DFT results

Co1 Rh1 Ru1 (space group P3m1, no. 156) was studied in LAK (remark: doubtful: it includes the strain energy of another functional's geometry), where its energy of mixing from RuCo2 and RuRh2 in the P-3m1 structure equals 57.64 meV/atom.